DFT results

PBEsol run on hexagonal intermetallic Pt3In2 in P6_3/mmc, Be replacing Pt, 1 in 24 (remark: doubtful) finished: substitutional energy = 0.56 eV
PBEsol run on rhombohedral scandium indium selenide (ScInSe2) in R3m, Sb replacing Se (site 1 of 2), 1 in 26 finished: substitutional energy = 1.93 eV
PBEsol run on orthorhombic distrontium stannate in Cmce, W replacing Sr, 1 in 8 finished: substitutional energy = 6.00 eV
HSE06 run on A15 Cr3Ge, Pb replacing Cr, 1 in 24 (remark: doubtful: it includes the strain energy of another functional's geometry) finished: substitutional energy = 4.45 eV